Computed values

Crystal  System  Functional  Remark  Result
gaseous C2HF  name: fluoroacetylene  ωB97X-D3(BJ)  -  Hirshfeld charge of the CH group -0.04 e; Hirshfeld charge of the C atom with no attached H 0.03 e; Hirshfeld partial charge on fluorine 0.00 e
gaseous nacnac⁻  singlet, anion of: the neutral radical of the N,N'-dimethyl-2,4-pentanediiminato ligand  ωB97X-D3(BJ)  -  Hirshfeld charge of the CH group -0.20 e
gaseous CF2=CH⁺  triplet, cation of: 2,2-difluorovinyl radical  ωB97X-D3(BJ)  a ground state's spin is unsure  Hirshfeld charge of the CH group 0.41 e; Hirshfeld charge of the C atom with no attached H 0.37 e; Hirshfeld charge per F atom 0.11 e; Hirshfeld spin population on the CH group 1.49; spin population from Hirshfeld analysis on the carbon atom carrying no hydrogen 0.32; Hirshfeld spin population per F atom 0.11
gaseous c-C5HF7⁻  doublet, anion of: 1,3,3,4,4,5,5-heptafluorocyclopentene  ωB97X-D3(BJ)  -  Hirshfeld charge of the CH group -0.21 e; min. Hirshfeld charge, single C atom (no C–H bond) -0.13 e; Hirshfeld charge of the most positive C site with no H attached 0.09 e; least positive fluorine partial atomic charge (Hirshfeld) -0.15 e; highest q_Hirshfeld among the F atoms -0.09 e; Hirshfeld spin population on the CH group 0.30
gaseous CF2=CH⁻  singlet, anion of: 2,2-difluorovinyl radical  ωB97X-D3(BJ)  -  Hirshfeld charge of the CH group -0.58 e; Hirshfeld charge of the C atom with no attached H -0.06 e; least positive fluorine partial atomic charge (Hirshfeld) -0.19 e; highest q_Hirshfeld among the F atoms -0.17 e
gaseous CF3C≡CH⁺  doublet, cation of: 3,3,3-trifluoropropyne  ωB97X-D3(BJ)  -  Hirshfeld charge of the CH group 0.50 e; min. Hirshfeld charge, single C atom (no C–H bond) 0.21 e; Hirshfeld charge of the most positive C site with no H attached 0.29 e; Hirshfeld charge per F atom 0.00 e; Hirshfeld spin population on the CH group 0.50; lowest Hirshfeld spin population on one C atom that bears no H 0.01